First-principles data

## saddle point for N migration into the Al/Ru-terminated (110) surface of RuAl, N adlayer at 5.3 atoms nm⁻², 4 per cell, its weakest-bound atom between the most stable site no deeper than 2.15 Å and the most stable site 2.15–4.3 Å deep, other adatoms left on the surface
rev-vdW-DF2 results
frozen-host vibration frequency of the nitrogen atom for the softer of its two modes transverse to the path: 371 cm^-1
wavenumber ν̃ of the higher of two localised N modes across the path in a static lattice: 752 cm^-1